Simulation summary

compound, space group, functional, result
SrPtNpO6, P-31c, r²SCAN, "electrons per atom (filled shells, O 2p) 4.7; band centre from the valence band top (filled shells, O 2p) -3.08 eV"
RaAg6F12, R-3m, r²SCAN, "electrons per atom (filled shells, Ag 4d) 9.5; band centre from the valence band top (filled shells, Ag 4d) -2.46 eV; electrons per atom (filled shells, F 2p) 5.7; band centre from the valence band top (filled shells, F 2p) -3.76 eV"
Hf3C2N, Immm, r²SCAN, "electrons per atom (filled shells, Hf 5d) 2.5; band centre from the Fermi level (filled shells, Hf 5d) -4.25 eV; electrons per atom (filled shells, C 2p) 3.4; band centre from the Fermi level (filled shells, C 2p) -3.62 eV; electrons per atom (filled shells, N 2p) 4.2; band centre from the Fermi level (filled shells, N 2p) -5.04 eV"
La6Ge2Bi3Te, C2/m, r2SCAN+rVV10, "electrons per atom (filled shells, La 5d) 2.0; electrons per atom (filled shells, La 4f) 0.1; band centre from the Fermi level (filled shells, La 4f) -0.93 eV; electrons per atom (filled shells, Ge 4s) 1.4; band centre from the Fermi level (filled shells, Ge 4s) -7.02 eV; electrons per atom (filled shells, Ge 4p) 3.1"
V2CuAl, P21/m, r²SCAN, "electrons per atom (filled shells, V 3d) 4.0; band centre from the Fermi level (filled shells, V 3d) -1.57 eV; electrons per atom (filled shells, Cu 3d) 9.7; band centre from the Fermi level (filled shells, Cu 3d) -3.82 eV; electrons per atom (filled shells, Al 3p) 2.6; band centre from the Fermi level (filled shells, Al 3p) -3.80 eV"
Zn(H2PO2)2, Pmma, r2SCAN+rVV10, "electrons per atom (filled shells, O 2p) 5.1; band centre from the valence band top (filled shells, O 2p) -2.75 eV"
Ba6Se5, C2/m, r2SCAN+rVV10, "electrons per atom (filled shells, Ba 5p) 6.0; band centre from the Fermi level (filled shells, Ba 5p) -14.68 eV; electrons per atom (filled shells, Se 4p) 5.4; band centre from the Fermi level (filled shells, Se 4p) -3.62 eV"
NiRuP, F-43m, r²SCAN, "electrons per atom (filled shells, Ni 3d) 8.8; band centre from the Fermi level (filled shells, Ni 3d) -2.27 eV; electrons per atom (filled shells, Ru 4d) 7.4; band centre from the Fermi level (filled shells, Ru 4d) -2.92 eV; electrons per atom (filled shells, P 3p) 3.5; band centre from the Fermi level (filled shells, P 3p) -5.78 eV"
RaFe2Se4, I4/m, r2SCAN+rVV10, "electrons per atom (filled shells, Fe 3d) 6.4; band centre from the valence band top (filled shells, Fe 3d) -3.51 eV; electrons per atom (filled shells, Se 4p) 4.8; band centre from the valence band top (filled shells, Se 4p) -2.52 eV"
La8Sn5S, I-4, r²SCAN, "electrons per atom (filled shells, La 5d) 2.0; band centre from the Fermi level (filled shells, La 5d) -1.90 eV; electrons per atom (filled shells, La 4f) 0.1; band centre from the Fermi level (filled shells, La 4f) -1.32 eV; electrons per atom (filled shells, Sn 5s) 1.3; band centre from the Fermi level (filled shells, Sn 5s) -6.96 eV"
W4Cr, I4/m, r²SCAN, "electrons per atom (filled shells, W 5d) 4.9; band centre from the Fermi level (filled shells, W 5d) -3.20 eV; electrons per atom (filled shells, Cr 3d) 5.2; band centre from the Fermi level (filled shells, Cr 3d) -2.32 eV"
Ca2NiAs2, C2/m, r²SCAN, "electrons per atom (filled shells, Ni 3d) 9.0; band centre from the Fermi level (filled shells, Ni 3d) -1.69 eV; electrons per atom (filled shells, As 4s) 1.7; band centre from the Fermi level (filled shells, As 4s) -10.76 eV; electrons per atom (filled shells, As 4p) 4.4; band centre from the Fermi level (filled shells, As 4p) -2.74 eV"